| Compound | Space group | Case | Method | Remark | Result |
|---|---|---|---|---|---|
| In$_3$NAsSb | P3m1 | uniaxial strain ε = -0.5% along [1-100] | DFT-PBEsol | doubtful | Drude plasma energy (mean over directions) 2.146 eV |
| Ni$_2$In | Fd-3m | - | DFT-PBEsol | - | Drude plasma energy (mean over directions) 4.242 eV; resistivity times mean free path, ρλ (mean over directions) 7.636 10⁻¹⁶ Ω m²; Poisson's ratio (Hill average) 0.394; longitudinal speed of sound in a polycrystal 4.649 km/s; transverse speed of sound in a polycrystal 1.941 km/s; elastic Debye temperature 275.0 K |
| HfZr$_2$Cu | P4/mmm | constrained to the HfZr$_2$Ag lattice | DFT (r2SCAN) | doubtful | Drude plasma energy (mean over directions) 2.793 eV; Drude plasma energy (in the basal plane) 2.942 eV; Drude plasma energy (along c) 2.471 eV; resistivity times mean free path, ρλ (along c) 36.01 10⁻¹⁶ Ω m² |
| SrMg$_2$ZnGa | I4mm | - | DFT-PBEsol | - | Drude plasma energy (mean over directions) 5.659 eV; Drude plasma energy (in the basal plane) 5.330 eV; Drude plasma energy (along c) 6.264 eV; resistivity times mean free path, ρλ (mean over directions) 10.49 10⁻¹⁶ Ω m²; resistivity times mean free path, ρλ (in the basal plane) 10.46 10⁻¹⁶ Ω m²; resistivity times mean free path, ρλ (along c) 10.54 10⁻¹⁶ Ω m² |
| Nb2VAlN2 | Imm2 | - | DFT (r2SCAN) | - | Drude plasma energy (mean over directions) 3.465 eV; resistivity times mean free path, ρλ (mean over directions) 15.05 10⁻¹⁶ Ω m² |
| Zn3Al | R-3m | - | DFT-PBEsol | - | Drude plasma energy (mean over directions) 10.06 eV; Drude plasma energy (in the basal plane) 10.22 eV; Drude plasma energy (along c) 9.737 eV; resistivity times mean free path, ρλ (mean over directions) 7.019 10⁻¹⁶ Ω m²; resistivity times mean free path, ρλ (in the basal plane) 6.775 10⁻¹⁶ Ω m²; resistivity times mean free path, ρλ (along c) 7.562 10⁻¹⁶ Ω m² |
| YPdAu$_4$ | F-43m | - | DFT-PBEsol | - | Drude plasma energy (mean over directions) 4.495 eV; resistivity times mean free path, ρλ (mean over directions) 13.81 10⁻¹⁶ Ω m²; Poisson's ratio (Hill average) 0.354; longitudinal speed of sound in a polycrystal 3.806 km/s; transverse speed of sound in a polycrystal 1.810 km/s; elastic Debye temperature 228.8 K |
| GaBNSb | P3m1 | (0001) plane strained biaxially by +1.2% | DFT (r2SCAN) | doubtful | Drude plasma energy (mean over directions) 2.671 eV; Drude plasma energy (in the basal plane) 2.993 eV; Drude plasma energy (along c) 1.869 eV; resistivity times mean free path, ρλ (along c) 85.13 10⁻¹⁶ Ω m² |
| Ti$_3$GaC | Pm-3m | - | DFT-PBEsol | - | Drude plasma energy (mean over directions) 3.023 eV; resistivity times mean free path, ρλ (mean over directions) 15.53 10⁻¹⁶ Ω m²; Poisson's ratio (Hill average) 0.237; longitudinal speed of sound in a polycrystal 7.577 km/s; transverse speed of sound in a polycrystal 4.449 km/s; elastic Debye temperature 609.7 K |
| LaRu2BGe2 | P4/mmm | - | DFT (r2SCAN) | - | Drude plasma energy (mean over directions) 4.010 eV; Drude plasma energy (in the basal plane) 3.562 eV; Drude plasma energy (along c) 4.783 eV; resistivity times mean free path, ρλ (mean over directions) 16.36 10⁻¹⁶ Ω m²; resistivity times mean free path, ρλ (in the basal plane) 19.63 10⁻¹⁶ Ω m²; resistivity times mean free path, ρλ (along c) 12.27 10⁻¹⁶ Ω m² |
| Ti2Au | I4/mcm | - | DFT-PBEsol | - | Drude plasma energy (mean over directions) 3.047 eV; Drude plasma energy (in the basal plane) 2.792 eV; Drude plasma energy (along c) 3.502 eV; resistivity times mean free path, ρλ (mean over directions) 11.81 10⁻¹⁶ Ω m²; resistivity times mean free path, ρλ (in the basal plane) 14.47 10⁻¹⁶ Ω m²; resistivity times mean free path, ρλ (along c) 8.631 10⁻¹⁶ Ω m² |
| ScTaP | P4/nmm | - | DFT-PBEsol | - | Drude plasma energy (mean over directions) 3.977 eV; Drude plasma energy (in the basal plane) 4.466 eV; Drude plasma energy (along c) 2.748 eV; resistivity times mean free path, ρλ (mean over directions) 15.56 10⁻¹⁶ Ω m²; resistivity times mean free path, ρλ (in the basal plane) 12.66 10⁻¹⁶ Ω m²; resistivity times mean free path, ρλ (along c) 28.63 10⁻¹⁶ Ω m² |
| NiCu$_2$Al$_3$ | Cmmm | constrained to the PtCu$_2$Al$_3$ lattice | DFT-PBEsol | doubtful | Drude plasma energy (mean over directions) 6.707 eV |
| SrLaNi4 | F-43m, no. 216 | - | DFT-PBEsol | - | Drude plasma energy (mean over directions) 3.087 eV; resistivity times mean free path, ρλ (mean over directions) 13.98 10⁻¹⁶ Ω m²; Poisson's ratio (Hill average) 0.357; longitudinal speed of sound in a polycrystal 4.263 km/s; transverse speed of sound in a polycrystal 2.010 km/s; elastic Debye temperature 268.1 K |
| Ti$_2$TaCu$_3$ | Pmmm | constrained to the Ti$_2$TaAl$_3$ lattice | DFT-PBEsol | doubtful | Drude plasma energy (mean over directions) 5.308 eV |
| CaAgCu$_4$ | F-43m | - | DFT-PBEsol | - | Drude plasma energy (mean over directions) 5.212 eV; resistivity times mean free path, ρλ (mean over directions) 11.60 10⁻¹⁶ Ω m²; Poisson's ratio (Hill average) 0.343; longitudinal speed of sound in a polycrystal 4.497 km/s; transverse speed of sound in a polycrystal 2.198 km/s; elastic Debye temperature 300.6 K |
| CaRh$_3$Ga$_2$ | P6/mmm | - | DFT (r2SCAN) | - | Drude plasma energy (mean over directions) 5.299 eV; Drude plasma energy (in the basal plane) 3.429 eV; Drude plasma energy (along c) 7.793 eV; resistivity times mean free path, ρλ (mean over directions) 12.03 10⁻¹⁶ Ω m²; resistivity times mean free path, ρλ (in the basal plane) 22.92 10⁻¹⁶ Ω m²; resistivity times mean free path, ρλ (along c) 6.168 10⁻¹⁶ Ω m² |
| SrPdAg$_4$ | F-43m | - | DFT-PBEsol | - | Drude plasma energy (mean over directions) 4.766 eV; resistivity times mean free path, ρλ (mean over directions) 17.81 10⁻¹⁶ Ω m²; Poisson's ratio (Hill average) 0.352; longitudinal speed of sound in a polycrystal 3.751 km/s; transverse speed of sound in a polycrystal 1.791 km/s; elastic Debye temperature 223.2 K |
| ZnCd$_2$ | Fm-3m | - | AM05 | - | Drude plasma energy (mean over directions) 8.720 eV; resistivity times mean free path, ρλ (mean over directions) 8.898 10⁻¹⁶ Ω m² |
| Sc3Ir2Zn | P4/mmm | - | DFT-PBEsol | - | Drude plasma energy (mean over directions) 3.803 eV; Drude plasma energy (in the basal plane) 3.686 eV; Drude plasma energy (along c) 4.027 eV; resistivity times mean free path, ρλ (mean over directions) 19.16 10⁻¹⁶ Ω m²; resistivity times mean free path, ρλ (in the basal plane) 20.28 10⁻¹⁶ Ω m²; resistivity times mean free path, ρλ (along c) 17.26 10⁻¹⁶ Ω m² |
| AgAl$_5$ | C2/m | - | DFT-PBEsol | doubtful | Drude plasma energy (mean over directions) 9.134 eV; resistivity times mean free path, ρλ (mean over directions) 7.076 10⁻¹⁶ Ω m² |
| Ga$_2$NAs | R3m | pressurized to 12 GPa | DFT (r2SCAN) | doubtful | Drude plasma energy (mean over directions) 2.378 eV; Drude plasma energy (in the basal plane) 2.653 eV |
| Ca4Ni | Pm-3m | - | DFT-PBEsol | - | Drude plasma energy (mean over directions) 3.405 eV; resistivity times mean free path, ρλ (mean over directions) 20.36 10⁻¹⁶ Ω m²; Poisson's ratio (Hill average) 0.252; longitudinal speed of sound in a polycrystal 4.644 km/s; transverse speed of sound in a polycrystal 2.675 km/s; elastic Debye temperature 275.2 K |
| Y$_3$InO | Pm-3m | - | DFT-PBEsol | - | Drude plasma energy (mean over directions) 3.914 eV; resistivity times mean free path, ρλ (mean over directions) 15.55 10⁻¹⁶ Ω m²; Poisson's ratio (Hill average) 0.254; longitudinal speed of sound in a polycrystal 5.054 km/s; transverse speed of sound in a polycrystal 2.904 km/s; elastic Debye temperature 347.9 K |